First-principles data

Within PBEsol, LaIrGe in P6₃/mmc, no. 194 is found to have a B_0 of 113 GPa.
HfNi₂As₂ in P3̄m1, no. 164 was studied in MS1, where its calculated VBM–CBM gap equals 0.00 eV.
A (112̄0) slab of Sc₄C₂SSe in P6̄m2, no. 187 (thickness t = 6.9 Å) was studied in PBEsol, where its CBM depth below vacuum equals 3.28 eV.
RhPd₄Ni₄ in I4/mmm, no. 139 was studied in r2SCAN, where its shear sound speed (polycrystalline) equals 2.619 km/s and its Θ_D (elastic) equals 371.2 K.
Within HSE06, a neutral vacancy on the cadmium sublattice (site 1 of 2) in ordered Cd₀.₅Zn₀.₅S in Pmm2, no. 25 (24-atom cell, μ_i = μ_i(pure element)) (remark: doubtful: it includes the strain energy of another functional's geometry) is found to have a formation energy of 4.88 eV.
BaPdSn₃ in I4mm, no. 107 was studied in rev-vdW-DF2, where its N(E) within ~0.4 eV of E_F equals 0.344 states/eV per atom.
Y4Hf2ZrO12 in P1 was studied in r²SCAN-L (remark: doubtful: it includes the strain energy of another functional's geometry), where its formation energy equals -3.80 eV atom⁻¹.
Within LDA, a 2D sheet of WSSe in Pm, no. 6 (4 layers thick) (remark: doubtful) is found to have an ionisation energy of 5.39 eV.
Within SevenNet-l3i5 (machine-learned potential), a (100) slab of PbFCl-type BaFCl (thickness t = 8.7 Å) is found to have a surface formation energy of 0.34 J/m².
Y₂Pd₂Ga in P4/mbm, no. 127 was studied in r2SCAN, where its cell parameter a equals 7.541 Å and its cell length c equals 3.689 Å.
Cu₃NiTe₃Se in R3m, no. 160 was studied in PBEsol, where its N(E) within ~0.4 eV of E_F equals 0.698 states/eV per atom, its G_H equals 11.74 GPa, its Hill-averaged Young's modulus equals 31.28 GPa, its frequency of the highest optical mode at Γ in the computed cell equals 236.8 1/cm, its formation energy referenced to the P4̄3m phases of Cu₃NiTe₄ and Cu₃NiSe₄ equals -5.880 meV per atom and its Poisson's ratio ν_H in the Hill approximation equals 0.332.
A (100) slab of LaBS₃ in P2₁/m, no. 11 (thickness t = 15.1 Å) was studied in HSE06, where its ionisation energy equals 6.19 eV.
BaAs in P-62m was studied in r2SCAN, where its formation energy equals -1.31 eV atom⁻¹.
Within HSE06, substitutional mercury on the boron site (next to 2 As and 2 Sb) in B₅P₂As₂Sb in Imm2, no. 44 (substituted fraction x = 1/25) (remark: doubtful) is found to have a total magnetic moment per cell of 0.000 μB and a maximum site-projected spin moment of 0.000 μB.
Within r²SCAN+SOC, Li substituting for Au in Pt6AuGa in P4/mmm (1 in 4) is found to have a N(E) within ~0.4 eV of E_F of 0.793 states/eV per atom.
A (101) slab of manganese aluminum (MnAl) in P4/mmm, no. 123 (thickness t = 10.7 Å) was studied in r2SCAN, where its N(E) within ~0.2 eV of E_F equals 0.547 states/eV per atom, its spin polarization P close to the Fermi level equals -37.01 % and its maximum site-projected spin moment equals 3.339 μB.